Calculated properties

At the RPBE level, a (100)-oriented surface of polar orthorhombic ZrO2 (13.3 Å thick) (remark: doubtful: it includes the strain energy of another functional's geometry) shows a surface energy of 0.94 J/m2. When ZrO2 (amorphous) is measured, the mean surface energy is 0.7 J/m² (surface enthalpy, derived from experimental data).